Calculated properties

Within a mean-field microkinetic model on r2SCAN+rVV10//rev-vdW-DF2 (worse than guessing on published processes), thermal ALD of TiSi2 on Si/Ti-terminated C54-TiSi2(131) (axes a < b < c) from Ti(CH3)2Cp2, then SiHCl3, then H2 (doses: 10 Pa for 2 s then 100 Pa for 10 s then 100 Pa for 10 s, with 5 s purges) (remark: this model missed its lab check; the model has no sink for the precursor's carbon, so any that stays limits growth; some by-products' volatility is assumed; self-limited growth, with solid SiC favoured) is found to have a net Si growth per cycle (400 °C) of 1.1 atoms/nm² and a net Ti growth per cycle (400 °C) of 0.56 atoms/nm².
Within a mean-field microkinetic model on rev-vdW-DF2 (worse than guessing on published processes), thermal ALD of Ti5Si3 on Si/Ti-terminated Ti5Si3(0001) from Ti(N(CH3)2)2Cl2, then Si3H8 (doses: 10 Pa for 2 s then 100 Pa for 10 s, with 5 s purges) (remark: this model missed its lab check; growth from the precursor alone may be false; the model has no sink for the precursor's carbon, so any that stays limits growth; no growth of Ti5Si3, with solid TiH2 favoured; that may be false, as this functional puts deposition too far uphill) is found to have a net Si growth per cycle (100 °C) of 0.0051 atoms/nm² and a net Ti growth per cycle (100 °C) of 0.00 atoms/nm².
ZrSi2 thermal ALD on ZrSi2(021), Si-terminated (axes c < a < b), ZrI4 dose followed by SiH3Cl dose (doses: 10 Pa for 2 s then 100 Pa for 10 s, with 5 s purges) was studied in a mean-field microkinetic model on optB88-vdW//rev-vdW-DF2 (worse than guessing on published processes) (remark: this model missed its lab check; some by-products' volatility is assumed; no growth of ZrSi2, with solid ZrCl3 favoured; that may be false, as this functional puts deposition too far uphill), where its net Si growth per cycle (100 °C) equals 0.00 atoms/nm² and its net Zr growth per cycle (100 °C) equals 0.00 atoms/nm².